{"formula": "Ba2MgSeO6", "sg": "Fm-3m", "case": "(110) surface, 11.2 Å film", "xc": "r2SCAN", "surface energy [J/m2]": 1.20}
{"formula": "wolframite-type GaTaO4", "sg": "P2/c", "case": "(010) surface, 16.7 Å film", "xc": "HISS+SOC", "remark": "doubtful: it includes the strain energy of another functional's geometry", "surface energy [J/m2]": 1.53}
{"formula": "trigonal BaAl2Ti2O8", "sg": "P-3", "case": "(10-11) slab, slab thickness = 12.3 Å", "xc": "PBEsol", "surface energy [J/m2]": 0.79}
{"formula": "BaAgSF", "sg": "P4/nmm", "case": "(100) surface, 8.4 Å film", "xc": "HSE06", "surface energy [J/m2]": 0.59}
{"formula": "monoclinic Mg2Pd3As2", "sg": "C2/m", "case": "(100) slab, slab thickness = 9.5 Å", "xc": "PBEsol", "surface energy [J/m2]": 0.84}
{"formula": "orthorhombic PtAu4Ag", "sg": "Cmc21", "case": "(010) slab, slab thickness = 22.1 Å", "xc": "r2SCAN", "remark": "doubtful: the cells may differ in a second way, such as a distortion that only some of them made, so their differences needn't come from the stated change", "surface energy [J/m2]": 1.12}
{"formula": "BaSn2Te3", "sg": "C2/c", "case": "(100) surface, 14.0 Å film", "xc": "PBEsol", "surface energy [J/m2]": 0.29}
{"formula": "rhombohedral Ti2GeN", "sg": "R-3m", "case": "(11-20) slab, slab thickness = 9.0 Å", "xc": "PET-OMat-S (machine-learned potential)", "surface energy [J/m2]": 1.75}
{"formula": "tetragonal TiTaNbRu3", "sg": "P4mm", "case": "(110) slab, slab thickness = 4.3 Å", "xc": "r2SCAN+SOC", "remark": "doubtful: it includes the strain energy of another functional's geometry", "surface energy [J/m2]": 2.38}
{"formula": "monoclinic ordered CaS0.8Se0.2", "sg": "C2/m", "case": "(010) slab, slab thickness = 4.0 Å", "xc": "PET-OMat-S (machine-learned potential)", "surface energy [J/m2]": 0.70}
{"formula": "monoclinic Ti3InN", "sg": "C2/m", "case": "(100) slab, slab thickness = 17.7 Å", "xc": "r2SCAN", "surface energy [J/m2]": 1.67}
{"formula": "CdHgTe2", "sg": "Pnma", "case": "(001) surface, 12.1 Å film", "xc": "LDA", "remark": "doubtful: it includes the strain energy of another functional's geometry", "surface energy [J/m2]": 0.36}
{"formula": "hexagonal Ir2B3", "sg": "P63/mmc", "case": "(10-10) slab, slab thickness = 5.4 Å", "xc": "HSE06", "remark": "doubtful: it includes the strain energy of another functional's geometry", "surface energy [J/m2]": 1.63}
{"formula": "hexagonal Be2Hf", "sg": "P6/mmm", "case": "(11-20) slab, slab thickness = 9.4 Å", "xc": "LDA", "remark": "doubtful: it includes the strain energy of another functional's geometry", "surface energy [J/m2]": 2.80}
{"formula": "Mo2CSi", "sg": "P-6m2", "case": "(11-20) surface, 8.9 Å film", "xc": "PET-MAD-S 1.6 (machine-learned potential)", "surface energy [J/m2]": 2.75}
{"formula": "monoclinic KHfO3", "sg": "C2/c", "case": "(110) slab, slab thickness = 7.7 Å", "xc": "PBEsol", "surface energy [J/m2]": 0.30}
{"formula": "rhombohedral Ti2Ta2Ru3Cu", "sg": "R3m", "case": "(11-20) slab, slab thickness = 8.7 Å", "xc": "r2SCAN", "surface energy [J/m2]": 2.27}
{"formula": "trigonal Sc3AgIn2", "sg": "P-3m1", "case": "(10-10) slab, slab thickness = 8.5 Å", "xc": "LDA", "remark": "doubtful: it includes the strain energy of another functional's geometry", "surface energy [J/m2]": 1.44}
{"formula": "orthorhombic VWMoGe6", "sg": "Fmm2", "case": "(100) slab, slab thickness = 4.6 Å", "xc": "r2SCAN+rVV10", "remark": "doubtful: it includes the strain energy of another functional's geometry", "surface energy [J/m2]": 1.81}
{"formula": "tetragonal Y5Bi4Se", "sg": "I4/m", "case": "(100) slab, slab thickness = 19.4 Å", "xc": "PET-OMAD-S (machine-learned potential)", "surface energy [J/m2]": 0.75}
{"formula": "monoclinic Cu2ZnSnSeTe3", "sg": "Cm", "case": "(010) slab, slab thickness = 12.7 Å", "xc": "r2SCAN", "surface energy [J/m2]": 0.56}
{"formula": "tetragonal ZrTa2WC4", "sg": "I-4m2", "case": "(100) slab, slab thickness = 11.2 Å", "xc": "PBEsol", "surface energy [J/m2]": 1.60}
{"formula": "tetragonal LaAg4Al2", "sg": "I4/mmm", "case": "(100) slab, slab thickness = 10.4 Å", "xc": "r2SCAN+SOC", "remark": "doubtful: it includes the strain energy of another functional's geometry", "surface energy [J/m2]": 1.13}
{"formula": "triclinic CsHS2O7", "sg": "P-1", "case": "(001) slab, slab thickness = 8.6 Å", "xc": "PBEsol", "surface energy [J/m2]": 0.12}
{"formula": "rhombohedral Ca4Ag2ZnGa", "sg": "R-3m", "case": "(11-20) slab, slab thickness = 5.1 Å", "xc": "r2SCAN", "surface energy [J/m2]": 0.68}
{"formula": "tetragonal SrSc4Ni5", "sg": "P4/mmm", "case": "(110) slab, slab thickness = 9.0 Å", "xc": "HSE12", "remark": "doubtful: it includes the strain energy of another functional's geometry", "surface energy [J/m2]": 1.07}
{"formula": "rock-salt NpS", "case": "(001) slab, slab thickness = 13.5 Å", "xc": "PBEsol+D4", "surface energy [J/m2]": 1.55}
{"formula": "orthorhombic CdHg2Zn2Se5", "sg": "Imm2", "case": "(100) slab, slab thickness = 4.2 Å", "xc": "PBEsol", "surface energy [J/m2]": 0.24}
{"formula": "rhombohedral Sc2Te3", "sg": "R-3", "case": "(11-20) slab, slab thickness = 14.1 Å", "xc": "MACE-MPA-0 (machine-learned potential)", "surface energy [J/m2]": 0.46}
{"formula": "orthorhombic AlSiP3", "sg": "Pnma", "case": "(100) slab, slab thickness = 5.9 Å", "xc": "HSEsol", "remark": "doubtful: it includes the strain energy of another functional's geometry", "surface energy [J/m2]": 0.63}
{"formula": "orthorhombic ScTa2Ru", "sg": "Immm", "case": "(010) slab, slab thickness = 9.0 Å", "xc": "PBEsol", "surface energy [J/m2]": 2.25}
{"formula": "tetragonal Ta4Mo", "sg": "I4/m", "case": "(100) slab, slab thickness = 7.3 Å", "xc": "r2SCAN", "surface energy [J/m2]": 3.08}